When Pb5Sr3O8 (Cm) is calculated with HSE06, the calculated smallest direct gap is 2.699 eV.
We ran DD-PBE0 on TiPbAs2O8 (C2/m) and found that its calculated band gap is 4.40 eV.
When Y3AgPd2Si2Ge (Amm2) is calculated with r2SCAN, the density of states within about 0.2 eV of the Fermi level is 0.512 states/eV per atom.
We ran rMS-RPBEl on PtFe3Si4 (R3) (remark: doubtful: it includes the strain energy of another functional's geometry) and found that its formation energy is -0.47 eV per atom.
When ordered Mg0.25Hg0.25Zn0.5Te (Aem2) is calculated with r2SCAN-L (remark: doubtful: it includes the strain energy of another functional's geometry), the formation energy is -0.54 eV per atom.
When Sc2AlN3 (Cm) (on the lattice of In2AlN3) is calculated with PBEsol, the mean distance to the nearest neighbour is 2.017 Å and the mean distance from the Sc site to its 4 nearest neighbours is 2.116 Å.
We ran r2SCAN on TaLi3Se4 (I-42m) and found that its formation energy is -1.19 eV per atom.
We ran r2SCAN on InKCs2F4 (Cm) and found that its shear modulus (Hill average) is 6.18 GPa, its Young's modulus (Hill average) is 16.78 GPa, its Poisson's ratio (Hill average) is 0.357, its longitudinal speed of sound in a polycrystal is 2.594 km/s and its transverse speed of sound in a polycrystal is 1.223 km/s.